| Compound | Symmetry | Case | Method | Remark | Result |
|---|---|---|---|---|---|
| Si | Fd-3m | Sn on Si's site at the extrinsic stacking fault on (111), charge 0, relative to its site in the bulk | r2SCAN (VASP) | not checked against measurements | E_site at d = 1.2 Å from the fault center (cubic layer) -0.012 eV; site energy at 2.0 Å from the fault center (hexagonal stacking) -0.053 eV; site energy at 4.3 Å from the fault center (hexagonal stacking) -0.055 eV; E_site at d = 5.1 Å from the fault center (cubic layer) -0.015 eV; E_site at d = 13.8 Å from the fault center (cubic layer) -0.001 eV |
| aluminium | #225 | interstitial boron at an intrinsic stacking fault on the (111) plane, referenced to its energetically preferred bulk position | RPBE on rescaled r2SCAN geometries (VASP) | not checked against measurements | relative energy of the site adjacent to 6 aluminum atoms at a distance of 0.0 Å from the middle of the fault -0.431 eV |
| carborundum | #186 | one P atom replacing Si at a (6,2) stacking fault (double Shockley type) on the (0001) plane, 4H, Zhdanov indices toward the Si-face, defect charge +1, vs. its bulk cubic site on the low-energy side of the polar SF | PBEsol on rescaled r2SCAN geometries (VASP) | not checked against measurements; uncertain by about 0.01 eV from the potential step across the fault | relative defect energy ΔE at a cubic (k) site 0.9 Å from the fault mid-plane towards the anion-polar face 0.100 eV; E_seg (cubic stacking, 1.6 Å from the fault midplane toward the cation face) 0.164 eV; relative defect energy ΔE at a cubic (k) site 3.5 Å from the fault mid-plane towards the anion-polar face 0.038 eV |
| GaAs | F-43m | Cd on Ga's site at the coherent twin boundary on (111), a rotation twin, charge -1, relative to its site in the bulk on the polar fault's lower-energy side | PBEsol on rescaled r2SCAN geometries (VASP) | not checked against measurements; uncertain by about 0.005 eV from the potential step across the fault | relative energy of the site in a hexagonally stacked layer 1.2 Å from the fault centre towards the anion-terminated face -0.018 eV; E_seg (cubic stacking, 2.0 Å from the fault midplane toward the cation face) 0.001 eV |
| indium monophosphide | #216 | Sn solute atom at an P lattice site, coherent TB on (111),, rotation-type twin, net charge -1, vs. the equivalent bulk site on whichever side of the polar fault is lower in energy | PBEsol on rescaled r2SCAN geometries (VASP) | not checked against measurements; uncertain by about 0.005 eV from the potential step across the fault | E_site at d = 1.3 Å from the fault center (cation-face side, hexagonal layer) 0.011 eV; relative defect energy ΔE at a cubic (k) site 2.1 Å from the fault mid-plane towards the anion-polar face 0.006 eV |
| aluminum monophosphide | #216 | carbon replacing aluminum at the intrinsic stacking fault on the (111) plane, q = +1, with respect to the same defect in the bulk on the polar fault's low-energy side | r2SCAN (VASP) | not checked against measurements; uncertain by about 0.005 eV from the potential step across the fault | E_site at d = 0.4 Å from the fault center (cation-face side, hexagonal layer) 0.052 eV; relative energy of the site in a hexagonally stacked layer 2.8 Å from the fault centre towards the anion-terminated face 0.124 eV; E_seg (cubic stacking, 3.6 Å from the fault midplane toward the cation face) -0.021 eV; relative defect energy ΔE at a cubic (k) site 5.9 Å from the fault mid-plane towards the anion-polar face 0.084 eV; E_seg (cubic stacking, 9.9 Å from the fault midplane toward the cation face) 0.000 eV |
| GaP | F-43m | Te on P's site at the antiphase boundary on (110), after sliding sideways from the ideal structure, charge +1, relative to its site in the bulk | PBEsol on rescaled r2SCAN geometries (VASP) | not checked against measurements; the reference site may not be converged | E_seg (1.0 Å from the fault midplane, coordinated by 1 P + 3 Ga) 0.275 eV; relative energy of the site adjacent to 4 gallium atoms at a distance of 2.9 Å from the middle of the fault 0.055 eV; relative energy of the site adjacent to 4 gallium atoms at a distance of 4.8 Å from the middle of the fault -0.012 eV |
| Al3Sc | Pm-3m | Ga on Sc's site at the coherent twin boundary on (111), a mirror twin, relative to its site in the bulk | PBEsol on rescaled r2SCAN geometries (VASP) | not checked against measurements | relative energy of the site adjacent to 12 aluminum atoms at a distance of 0.0 Å from the middle of the fault -0.110 eV; relative energy of the site adjacent to 12 aluminum atoms at a distance of 2.3 Å from the middle of the fault -0.183 eV |
| metallic silver | #225 | gallium replacing silver at the intrinsic stacking fault on the (111) plane, with respect to the same site in the bulk | r2SCAN (VASP) | not checked against measurements | site energy at 1.2 Å from the fault center (hexagonal stacking) -0.017 eV; E_site at d = 3.6 Å from the fault center (cubic layer) 0.001 eV; E_site at d = 5.9 Å from the fault center (cubic layer) 0.002 eV; E_site at d = 10.7 Å from the fault center (cubic layer) 0.000 eV |
| indium monoarsenide | #216 | magnesium replacing indium at the intrinsic stacking fault on the (111) plane, q = -1, with respect to the same defect in the bulk on the polar fault's low-energy side | PBEsol on rescaled r2SCAN geometries (VASP) | not checked against measurements; uncertain by about 0.005 eV from the potential step across the fault | E_site at d = 0.4 Å from the fault center (cation-face side, hexagonal layer) 0.005 eV; relative energy of the site in a hexagonally stacked layer 3.1 Å from the fault centre towards the anion-terminated face -0.006 eV |
| germanium | #227 | tin replacing germanium at the intrinsic stacking fault on the (111) plane, defect charge 0, its bulk site taken as zero | HSE06 on r2SCAN geometries (VASP) | not checked against measurements | site energy at 0.4 Å from the fault center (hexagonal stacking) -0.043 eV; site energy at 2.9 Å from the fault center (hexagonal stacking) -0.029 eV |
| BP | F-43m | Mg on B's site at the coherent twin boundary on (111), a rotation twin, charge -1, relative to its site in the bulk on the polar fault's lower-energy side | PBEsol on rescaled r2SCAN geometries (VASP) | not checked against measurements; uncertain by about 0.005 eV from the potential step across the fault | relative energy of the site in a hexagonally stacked layer 1.0 Å from the fault centre towards the anion-terminated face -0.086 eV; E_seg (cubic stacking, 1.6 Å from the fault midplane toward the cation face) -0.193 eV |
| Au | Fm-3m | Sb on Au's site at the coherent twin boundary on (111), relative to its site in the bulk | RPBE on rescaled r2SCAN geometries (VASP) | not checked against measurements | site energy at 0.0 Å from the fault center (hexagonal stacking) -0.043 eV; E_site at d = 2.4 Å from the fault center (cubic layer) -0.032 eV |
| gallium(III) antimonide | #216 | zinc on a gallium site at an antiphase domain boundary lying on (110), defect charge -1, its bulk site taken as zero | PBEsol on rescaled r2SCAN geometries (VASP) | not checked against measurements | E_seg (1.0 Å from the fault midplane, coordinated by 1 Ga + 3 Sb) 0.164 eV; relative energy of the site adjacent to 4 antimony atoms at a distance of 3.3 Å from the middle of the fault -0.021 eV |
| cadmium(II) selenide | #186 | substitutional Be solute on the Cd site at the (0001) deformation fault (I2), defect charge 0, its bulk site taken as zero | r2SCAN (VASP) | not checked against measurements | E_seg (cubic stacking, 0.4 Å from the fault midplane toward the cation face) -0.009 eV; relative defect energy ΔE at a cubic (k) site 3.1 Å from the fault mid-plane towards the anion-polar face -0.019 eV; E_site at d = 4.0 Å from the fault center (cation-face side, hexagonal layer) 0.007 eV; E_site at d = 11.1 Å from the fault center (cation-face side, hexagonal layer) 0.000 eV |
| AlSb | F-43m | As on Al's site at the intrinsic stacking fault on (111), charge 0, relative to its site in the bulk | HSE06 on r2SCAN geometries (VASP) | not checked against measurements | E_site at d = 0.5 Å from the fault center (cation-face side, hexagonal layer) -0.116 eV; relative energy of the site in a hexagonally stacked layer 3.1 Å from the fault centre towards the anion-terminated face -0.030 eV |